zinc-blende GaP, complex formed by a N substitutional on P and a vacancy on the Ga sublattice (N_P–V_Ga), charge state -1, S = 1, approximately C_3v symmetry by DFT-HSE06 (remark: such values missed their lab check; not corrected for spin contamination) => spin-spin contribution to the zero-field splitting D 808 MHz, magnitude of the transverse zero-field splitting from dipolar spin-spin coupling alone 0.00 MHz
C in Fd-3m, complex formed by an Al substitutional and a Mg substitutional (Al_C–Mg_C), charge state +1, S = 1, approximately C_3v symmetry by DD-PBE0 on HSE06 geometries (remark: such values missed their lab check; not corrected for spin contamination) => spin-spin contribution to the zero-field splitting D 2321 MHz, magnitude of the transverse zero-field splitting from dipolar spin-spin coupling alone 0.00 MHz
4H-SiC, complex formed by an Al substitutional on Si and a Be substitutional on Si (Al_Si–Be_Si), 4H polytype, charge -1, spin 1, on the hexagonal site of Si and the hexagonal site of Si, about C1 symmetry by r2SCAN on HSE06 geometries (remark: such values missed their lab check; the ground state is unsure; not corrected for spin contamination) => spin-spin contribution to the zero-field splitting D 2230 MHz, magnitude of the transverse zero-field splitting from dipolar spin-spin coupling alone 259 MHz
bixbyite In2O3 in Ia-3, complex formed by a N substitutional on O and a Zn substitutional on In (N_O–Zn_In), spin-1 defect with charge +2, at the indium site surrounded by 6 oxygen atoms at an average of 2.19 Å, symmetry close to C1 by DD-PBE0 on HSE06 geometries (remark: such values missed their lab check; not corrected for spin contamination) => spin-spin contribution to the zero-field splitting D 34330 MHz, magnitude of the transverse zero-field splitting from dipolar spin-spin coupling alone 364 MHz
alpha-Al2O3, complex formed by a C substitutional on O and a Mg substitutional on Al (C_O–Mg_Al), spin-1 center in the -1 charge state, symmetry close to C1 by DFT-HSE06 (remark: such values missed their lab check; not corrected for spin contamination; values under 150 MHz may be the supercell's) => spin-spin contribution to the zero-field splitting D 21901 MHz, magnitude of the transverse zero-field splitting from dipolar spin-spin coupling alone 133 MHz
cubic Y2O3, complex formed by a Ca substitutional on Y and a N substitutional on O (Ca_Y–N_O), spin-1 defect with charge +2, at the yttrium site surrounded by 6 oxygen atoms at an average of 2.28 Å, symmetry close to C1 by DFT-HSE06 (remark: such values missed their lab check; not corrected for spin contamination) => spin-spin contribution to the zero-field splitting D 37546 MHz, magnitude of the transverse zero-field splitting from dipolar spin-spin coupling alone 264 MHz